* TaGe2 in P4/nmm: r2SCAN meta-GGA energy of formation -0.13 eV per atom
* Ti₂NiCu₃ in Fddd: r2SCAN meta-GGA energy of formation -0.14 eV per atom